Calculated properties

La(OH)3·H2O in Cm
functional: r2SCAN+rVV10
net moment: 0.00 μB per atom

Gd₂Ni₇ in R-3m
functional: DFT (r2SCAN)
energy of formation: -0.31 eV per atom

rhombohedral CaUO₄
functional: DFT (r2SCAN)
shear modulus: 67 GPa
Young's modulus: 175 GPa

Na₂SO₃ in P-3, compare: mixture
functional: PBEsol against the same mixture
energy in PBEsol above the mixture of its competing phases: 53 meV per atom

LaFe₁₂ in I4/mmm
functional: DFT (r2SCAN)
volume: 13.7 Å³ per atom

Ca₅(O₂)₄Cl₂ in C2
functional: DFT (r2SCAN)
density: 2.83 g/cm³
energy above competing phases: 30 meV/atom
cohesive energy: 4.63 eV/atom

CrH₃ in R-3c
functional: DFT (r2SCAN)
largest altermagnetic splitting: 0.16 eV
lead of the best altermagnetic order over the best other: 71.8 meV per magnetic atom

EuAu₃ in P6₃/mmc
functional: DFT (r2SCAN)
net moment: 0.00 μB per atom

Li₄MoO₅ in I4/m
functional: DFT (r2SCAN)
bulk modulus: 98 GPa

La(OH)₃ in Pmn2₁
functional: r2SCAN+D4
theoretical least direct gap: 5.05 eV

CuBS₃ in Cc
functional: DFT (r2SCAN)
density: 3.44 g/cm³
energy above competing phases: 146 meV/atom
cohesive energy: 4.04 eV/atom

Li3AuC4 in R32
functional: DFT (r2SCAN)
electronic permittivity by r2SCAN: 4.32

CoF₃ in Pbam
functional: r2SCAN+U
density: 3.62 g/cm³
energy above competing phases: 14 meV/atom
experiment: CoF3 (hexagonal, R-3c): density = 3.88 g/cm³

Sr₄Cr₃O₁₀ in I4/mmm
functional: r2SCAN+U
density: 5.46 g/cm³

PdTiF₆ in R-3
functional: DFT (r2SCAN)
density: 4.11 g/cm³
energy above competing phases: -34 meV/atom
cohesive energy: 4.58 eV/atom

CoScF6 in P21/c
functional: r2SCAN+U
largest atomic moment: 3.12 μB
magnetisation: 0.00 T
lead of parallel spins over the best other order: -113.8 meV per magnetic atom

NaMn₄HO₄ in I-4
functional: hybrid DFT (HSE06)
theoretical band gap: 3.41 eV

LiPt₂ in Fd-3m
functional: DFT (LDA)
density: 13.60 g/cm³
states at Fermi level: 0.35 per eV per atom

MnB₄O₇ in F-43m
functional: DFT (r2SCAN)
net moment: 0.00 μB per atom

RbZnAuSe₂ in Cmme
functional: HSEsol
volume: 27.2 Å³ per atom

TiPdBe2 in P63/mmc
functional: DFT (r2SCAN)
net moment: 0.00 μB per atom

LaYAl₂O₆ in Imm2
functional: hybrid DFT (HSE06)
net moment: 0.00 μB per atom

RbLuMg2Se4 in R-3m
functional: GW (G0W0@r2SCAN)
theoretical band gap: 3.99 eV

Li8Zr2N5 in Imm2
functional: DFT (r2SCAN)
density: 3.12 g/cm³
energy above competing phases: 148 meV/atom
cohesive energy: 4.04 eV/atom
states at Fermi level: 0.13 per eV per atom